First-principles data

* a-SiO₂ surface at a coverage of 4.1 OH/nm², band of the torsion of OH bonded to Si (one mode per cell) at the reacting site after the step O-H* + O-Hf(OH)3* → (O)2Hf(OH)2* + H2O (earlier: HfCl4 binds at O-H and loses Cl as HCl, then H2O replaces the grafted group's Cl with OH, releasing HCl (three times)), 1.5 nm² surface cell: r2SCAN+rVV10 (remark: one small patch, and a learned potential made the glass; the product may have lower forms) share of the assigned vibration in the band 76 %